compound	space group	system	theory	remark	result
W<sub>4</sub>MoO<sub>12</sub>	I4/mmm, no. 139	neutral W vacancy (VW), 34-atom supercell, elemental reference states	LDA	doubtful: it includes the strain energy of another functional's geometry	formation energy -1.6 eV
RbCdGeAs<sub>2</sub>	P-1, no. 2	(110)-oriented surface, thickness t = 12.5 Å	HISS	-	calculated smallest direct gap 1.741 eV
Mo2Al	P-3m1	(10-11) surface, 11.0 Å film	LDA	-	density of states within about 0.2 eV of the Fermi level 0.618 states/eV per atom
RuPdGeSi	Pmn2<sub>1</sub>, no. 31	(100)-oriented surface, thickness t = 9.4 Å	r²SCAN	-	surface energy 1.7 J/m²